First-principles data

Formula	Space group	System	Theory	Remark	Isotropic component of the aluminum-27 hyperfine interaction [MHz]	b(²⁷Al) = (A_∥ − A_iso)/2 [MHz]
alpha-Al2O3	R-3c	interstitial Rh, charge +2, spin 1/2, about Ci symmetry, nucleus: Al with 6 O at 1.80 to 2.09 Å and 1 Rh at 2.27 Å, 2.27 Å from the atom with the most spin, mean of 2 alike	HSE	the isotropic part lacks core polarization	-11.1	0.80
AlN (aluminum nitride)	-	nearest-neighbor Y_Al–N_i pair, charge +1, spin 1, about C1 symmetry, nucleus: Al with 5 N at 1.85 to 2.30 Å, 2.3 Å from the atom with the most spin	HSE	the isotropic part lacks core polarization	4.46	2.25
monoclinic hafnia	-	nearest-neighbor Al_Hf–Al_Hf pair, charge -1, spin 1/2, about C1 symmetry, nucleus: Al with 4 O at 1.84 to 1.88 Å, part of the defect, 2.62 Å from the atom with the most spin	DD-PBE0 on HSE06 geometries	this charge is never the stable one; the isotropic part lacks core polarization	-12.6	0.34